DFT results

- the gas-phase dissociative ionization e⁻ + C2H3Cl → CHCl⁺ + CH2 + 2 e⁻, parent molecule: chloroethylene: PBE0-D3(BJ)//ωB97X-D3(BJ) thermochemical threshold energy at 0 K 16.07 eV
- gas-phase electron-impact dissociative ionization e + VO(NH2)3 → V(NH2)3⁺ + O + 2e: r²SCAN-D4//ωB97X-D3(BJ) (remark: not checked against measurements) thermochemical threshold energy at 0 K 13.42 eV
- the gas-phase dissociative ionization e⁻ + ZnEtI → ZnI⁺ + C2H5 + 2 e⁻: r²SCAN-D4//ωB97X-D3(BJ) (remark: not checked against measurements) thermochemical threshold energy at 0 K 11.09 eV
- gas-phase electron-impact dissociative ionization e + SiHClBr → SiClBr⁺ + H + 2e: PBE0-D3(BJ)//ωB97X-D3(BJ) (remark: not checked against measurements) thermochemical threshold energy at 0 K 11.34 eV